First-principles data

Crystal  Symmetry  System  Theory  Remark  Result
3C-SiC  F-43m  vacancy of C next to a vacancy of Si, in its lowest form at each charge  HSE  not checked against measurements  relaxation volume (charge +1, Fermi level at the valence band top) 0.3 Å³; relaxation volume (charge +1, Fermi level at the conduction band bottom) -0.1 Å³; slope of the formation energy with tensile biaxial strain in the (001) plane (charge +1, Fermi level at the valence band top, minimum over orientations) -23 meV/%; slope of the formation energy with tensile biaxial strain in the (001) plane (charge +1, Fermi level at the valence band top, maximum over orientations) 2 meV/%; slope of the formation energy with tensile strain under uniaxial stress along [110] (charge +1, Fermi level at the valence band top, minimum over orientations) -36 meV/%; slope of the formation energy with tensile strain under uniaxial stress along [110] (charge +1, Fermi level at the valence band top, maximum over orientations) 38 meV/%
m-hafnium oxide  -  zirconium at the hafnium position, in its lowest form at each charge  r²SCAN  not checked against measurements  relaxation volume (charge -1, Fermi level at the valence band top) 3.9 Å³; relaxation volume (charge -1, Fermi level at the conduction band bottom) 3.0 Å³